DFT results

Calculations on interstitial He in cubic Ru<sub>7</sub>Zr<sub>4</sub>As<sub>6</sub> [Im-3m, #229] with revTPSS (remark: in a cell of 17 atoms) yield an E<sub>b</sub> of one added He atom of -2.53 eV and an effective volume of one added helium atom of 7.2 Å3.
With DFT (r2SCAN), we obtain for interstitial He in monoclinic WHf<sub>2</sub>Sc<sub>6</sub>C<sub>8</sub> [Cm, #8] (remark: in a cell of 17 atoms) an E<sub>b</sub> of one added He atom of -0.55 eV and an effective volume of one added helium atom of 2.0 Å3.